DFT results

formula & system & method & remark & log10 uptake rate on Ru(0001) minus log10 uptake rate on Si3N4 at 150 °C & log10 uptake rate on Ru(0001) minus log10 uptake rate on Si3N4 at 250 °C & log10 uptake rate on Ru(0001) minus log10 uptake rate on Si3N4 at 350 °C \\
\hline
bare Ru(0001) versus amorphous Si3N4 with 4.3 NH2 and 4.3 NH per nm² & initial uptake of tricarbonyl(2,3-dimethylbutadiene)ruthenium after the inhibitor acetylacetone (enol) (100 Pa; a layer with a one-molecule gap in each cell wherever it stays), precursor at 10 Pa & transition-state theory on r2SCAN+rVV10 (no better than guessing on published processes) & this method missed its lab check on sticking probabilities; first steps on ideal surfaces, not a film's selectivity; one patch of a glass that a learned potential made; the slab has a lower form; this approach missed its lab check on selectivity; uptake on Ru(0001) may be too high & 17.0 & 14.6 & 12.9 \\